Formula & Symmetry & System & Theory & Remark & Result \\
\hline
Ge3SSeTe & #8 & (010)-oriented surface, 4.0 Å thick film & HSEsol & - & calculated band gap 1.50 eV \\
intermetallic BaLaAu$_4$ & P6/mmm & - & MACE-MPA-0 (machine-learned potential) & - & volume 27.3 Å³ per atom \\
CuAuIn4 & I422 & - & AM05 & - & density of states within about 0.4 eV of the Fermi level 0.352 states/eV per atom \\
titanium tantalum niobium carbide (TiTa$_3$NbC$_4$) & Cm & - & PBEsol & - & volume 11.9 Å³ per atom \\
calcium palladium rhodium germanide (CaPdRhGe$_2$) & I$\bar{4}$m2 & neutral Ge vacancy defect (Vac$_{\mathrm{Ge}}$), 25-atom supercell & r2SCAN+SOC & - & density of states within about 0.4 eV of the Fermi level 0.501 states/eV per atom \\
VSe$_2$H & R3m & - & HSE06+D3(BJ) & - & calculated band gap 1.36 eV \\
CoTeS & P3m1 & sheet, 2 layers & HSE06 & - & calculated band gap 0.00 eV \\
In3AlGaP5 & Pm & - & r2SCAN & - & hole mass (harmonic mean over directions) 0.239 m_e; energy of mixing from In3Al2P5 and In3Ga2P5 in the R3m structure 0.573 meV/atom \\
Hf4SiN3 & P63/mmc & neutral He interstitial, 64-atom cell, from the pure elements & OFR2 & doubtful: it includes the strain energy of another functional's geometry & formation energy 2.93 eV \\
tantalum molybdenum rhenium selenide (TaMoReSe$_6$) & Cm & atomically thin sheet, 1 layer thick & r2SCAN+rVV10 & - & formation energy -0.66 eV per atom \\
nickel zinc silicide (Ni$_3$ZnSi$_2$) & P6/mmm & neutral Zn-on-Si antisite defect (Zn$_{\mathrm{Si}}$), 36-atom supercell, elemental reference states & WC & doubtful: it includes the strain energy of another functional's geometry & formation energy 1.18 eV \\
intermetallic Au$_6$ZnGa & C2/m & neutral Au vacancy defect (Vac$_{\mathrm{Au}}$) (next to 8 Au, 2 Ga and 2 Zn), 32-atom supercell, elemental reference states & r2SCAN & doubtful: it includes the strain energy of another functional's geometry & formation energy 0.11 eV \\
niobium rhodium phosphide (NbRhP) & Pnma & neutral P vacancy defect (Vac$_{\mathrm{P}}$), 24-atom supercell & optPBE-vdW & - & density of states within about 0.4 eV of the Fermi level 0.586 states/eV per atom \\
Rh3Cu3S8 & R-3m & P substituting for S (next to 1 Cu and 3 Rh), 3.12% P & r2SCAN & - & density of states within about 0.4 eV of the Fermi level 0.575 states/eV per atom \\
intermetallic CaPt$_4$Ag & F$\bar{4}$3m & neutral Pt vacancy defect (Vac$_{\mathrm{Pt}}$), 24-atom supercell & HSE06 & - & density of states within about 0.4 eV of the Fermi level 0.432 states/eV per atom \\
ZnC$_4$H$_4$O$_4$ & C2 & neutral O vacancy defect (Vac$_{\mathrm{O}}$) (site 2 of 2), 52-atom supercell & WC & - & calculated widest gap near the Fermi level 2.954 eV; calculated gap between filled and empty levels 2.954 eV \\